DFT results

Ca5MgGe2O2 [Imm2, No. 44] by rev-vdW-DF2 (remark: doubtful: it includes the strain energy of another functional's geometry) => ΔE_mix vs. Imma Ca3GeO and Imma Mg3GeO 8.703 meV per atom